[DFT-r2SCAN] cubic W (space group Im-3m), in tension along [111], other stresses relaxed: transverse strain (along [1-10], at 30% tensile strain) = -7.0 %
[rev-vdW-DF2//r²SCAN+rVV10] Si(110), with one H on each top Si atom, after adsorbing 3.2 HF per nm², reaction HF(g) → HF(surface, split or whole), 1.25 nm² cell (remark: r2SCAN+rVV10 missed its lab check on metals; a rebuilt layer, which a real surface needn't reach): mean reaction energy (from zero up to this coverage) = -0.96 eV, mean reaction energy (from 2.4 per nm² up to this coverage) = -1.04 eV
[transition-state theory on r²SCAN+rVV10 (no better than guessing on published processes)] bare TiN(100) versus amorphous SiO2 with 4.1 OH per nm², initial uptake of tricarbonyl(trimethylenemethane)ruthenium after the inhibitor HCOOH (100 Pa; a layer with a one-molecule gap in each cell wherever it stays), precursor at 10 Pa (remark: this method missed its lab check on sticking probabilities; first steps on ideal surfaces, not a film's selectivity; one patch of a glass that a learned potential made; the limits are for a further step that takes 1 s or no time; the reference surface relaxed to a lower form; the slab has a lower form; this approach missed its lab check on selectivity; uptake on SiO2 is rough; uptake on TiN(100) may be too low): lower limit of log10 of the uptake rate on TiN(100) over that on SiO2 (150 °C) = -3.3, lower limit of log10 of the uptake rate on TiN(100) over that on SiO2 (250 °C) = -3.0, lower limit of log10 of the uptake rate on TiN(100) over that on SiO2 (350 °C) = -2.6, upper limit of log10 of the uptake rate on TiN(100) over that on SiO2 (150 °C) = 6.2, upper limit of log10 of the uptake rate on TiN(100) over that on SiO2 (250 °C) = 7.0, upper limit of log10 of the uptake rate on TiN(100) over that on SiO2 (350 °C) = 5.8
[DFT-r2SCAN] polar Pca2₁ phase of Hf0.5Zr0.5O2 with 6.25 cat.% Mg and compensating vacancies on 3.12% of O sites, (111) film at +2% biaxial strain, one quasi-random Hf15Zr15Mg2O62 cell, single domain, axis 1 the long one and 3 along the polarization as counted from fluorite (remark: not checked against measurements): piezoelectric constant d33,f of a clamped film (along its normal) = 3.65 pm/V
[ωB97M-V/SMD//B3LYP-D4] reaction of HF with Zr(OH)3–OZr(OH)3 (model compound for ZrO2) that cleaves the Zr–O linkage in aqueous solution, 3 further explicit waters, etchant at 1 mol/L, a path on which the metal first binds the new group (remark: this method missed its lab check; the metal has fewer neighbors than in many solids, so may react far more easily than its film; the metal may hold too few waters; ωB97M-V's barriers on metals are below measured ones; forms with a further bridge, which can be much lower, were left out): gas-phase electronic part of the Gibbs energy barrier at 25 °C = 57.3 kJ/mol, continuum solvation part of the Gibbs energy barrier at 25 °C = -10.4 kJ/mol, zero-point part of the Gibbs energy barrier at 25 °C = 3.4 kJ/mol, thermal enthalpy part of the Gibbs energy barrier at 25 °C = -4.6 kJ/mol, entropic (-TΔS) part of the Gibbs energy barrier at 25 °C = 9.4 kJ/mol
[CCSD(T)//ωB97X-D3(BJ)] the gas-phase ion-pair formation e⁻ + CaS → Ca⁺ + S⁻ + e⁻ (remark: not checked against measurements): thermochemical threshold energy at 0 K = 7.26 eV
[LAK on r²SCAN geometries] amorphous In-Ga-Zn-O (In:Ga:Zn = 3:1:1), O atom (bonded to 1 In, 1 Ga and 2 Zn; 3.30 Å from the defect) at interstitial H (charge +1; as a hydroxyl; nearest metals In at 2.6 Å, Zn at 2.7 Å, In at 2.7 Å, Ga at 2.7 Å and In at 2.8 Å) (remark: such values missed their lab check; a learned potential made the glass): quadrupole coupling C_Q of ¹⁷O = 1.35 MHz
[RPBE + a Boltzmann size-effect model] AlB2 (space group P6/mmm), averaged over orientations, single crystal with fully diffuse surfaces (remark: not checked against measurements; its bulk resistivity comes from a calculation that missed its lab check): thin-film resistivity at 295 K (5 nm thick) = 12.4 μΩ cm, thin-film resistivity at 295 K (10 nm thick) = 8.46 μΩ cm, thin-film resistivity at 295 K (20 nm thick) = 6.25 μΩ cm, thin-film resistivity at 295 K (50 nm thick) = 4.80 μΩ cm
[DFT-HSE06] alpha-quartz SiO2, F_{i}–N_{O} center, charge +1, spin 1/2, about C1 symmetry, nucleus: N with 1 F at 1.33 Å and 2 Si at 1.84 to 1.85 Å, part of the defect and with the most spin: isotropic ¹⁴N hyperfine coupling a = 36.8 MHz, axial ¹⁴N hyperfine coupling b (A∥ = a + 2b) = 42.6 MHz, net spin on the atom (in its Voronoi cell) = 0.778 electrons, net s spin on the atom (in its PAW sphere) = 0.023 electrons, net p spin on the atom (in its PAW sphere) = 0.534 electrons
[PBEsol ΔSCF on r²SCAN+rVV10 geometries] bare NiAl(110), surface Al atom (bonded to 6 Ni and 3 Al, and to Cl of the adsorbate; 0.1 Å above the adsorbate-free surface's top heavy atom; one of 4 alike) beside intact adsorbed SnCl4, coverage 1.08 per nm² (remark: its lab check passed, but had no case like this; partly dissociated, with a bond stretched by over 18%; its calibration, in a metal, may not carry over; at best metastable, as a reacted form is lower): core-level Al 2p3/2 binding energy (from the Fermi level, calibrated to one measured line) = 72.78 eV
[rev-vdW-DF2] cyclo[C(CH2CH3)CH2CH2CHCHCH]* → cyclo[C(CH2CH3)CH2CHCHCHCH]* + H* on Ru(10-11) (remark: this method missed its lab check): activation barrier from the adsorbed reactant = 0.01 eV, energy of the transition state relative to the gas-phase reactant = -2.83 eV
[HSE06 on r²SCAN geometries] amorphous In-Ga oxide (In:Ga = 3:1), O atom (bonded to 1 In and 2 Ga; 3.20 Å from the defect) at an O vacancy (charge 0; the missing O was bonded to 3 In and 1 Ga; nearest metals In at 1.9 Å, In at 2.2 Å, In at 2.5 Å, Ga at 3.1 Å and Ga at 3.5 Å) (remark: such values missed their lab check; a learned potential made the glass; it may ionize in a larger cell; includes a lasting rearrangement of the glass): quadrupole coupling C_Q of ¹⁷O = 5.94 MHz